Crystal & Case & Theory & Remark & ΔE$_{seg}$ for the most stable segregation site, bulk Ir substitutional reference (negative = attractive) [eV] \\
\hline
Sn impurity at the Σ9 (114)[1$\bar{1}$0] symmetric tilt grain boundary in face-centered cubic Ir & Γ = 1/1.25 atoms/nm² & RPBE & the same calculation in r2SCAN missed its lab check & -1.15 \\